Simulation summary

| Compound | Space group | Case | Method | Remark | Isotropic ²⁹Si hyperfine coupling a [MHz] | Axial ²⁹Si hyperfine coupling b (A∥ = a + 2b) [MHz] |
|---|---|---|---|---|---|---|
| diamond cubic Si | Fd-3m | Ru interstitial (Ru_i), charge 0, spin 1, about Td symmetry, nucleus: Si with 4 Si at 2.35 to 2.39 Å and 1 Ru at 2.74 Å, 2.74 Å from the atom with the most spin, mean of 6 alike | PBEsol on HSE06 geometries | the isotropic part lacks core polarization | 1.24 | 0.60 |
| 4H-SiC | - | Co incorporated on the Si sublattice (CoSi), 4H polytype, charge 0, spin 1/2, on the hexagonal site of Si, about Cs symmetry, nucleus: Si with 4 C at 1.88 to 1.90 Å, 3.08 Å from the atom with the most spin, mean of 2 alike | PBEsol on HSE06 geometries | may be spin-contaminated; the isotropic part lacks core polarization | -4.48 | 0.08 |
| beta-Si3N4 | - | Cr incorporated on the Si sublattice (CrSi), charge -2, spin 2, about Cs symmetry, nucleus: Si with 4 N at 1.66 to 1.75 Å, 3.01 Å from the atom with the most spin, mean of 2 alike | r2SCAN on HSE06 geometries | the isotropic part lacks core polarization | -8.35 | -0.58 |